Compound; Space group; Method; Remark; Heat of formation [eV atom⁻¹]
LuLaSi2O7; C2; revPBE; doubtful: it includes the strain energy of another functional's geometry; -3.05
Sc2PbHfO6; P4/mmm; PBE; -; -2.47
Ba2AuVO6; I4/mmm; PBE+U; -; -2.21
Ta2NbMoSe8; P3m1; LDA; doubtful: it includes the strain energy of another functional's geometry; -0.80
ordered W0.5Mo0.5; Cmmm; LDA; doubtful: it includes the strain energy of another functional's geometry; 0.03
ZnCdAl4Se8; C2; PBEsol; -; -0.78
In8O8STe3; P4/mmm; PBEsol; -; -0.96
Co4GeSi3; R3; LDA; -; -0.65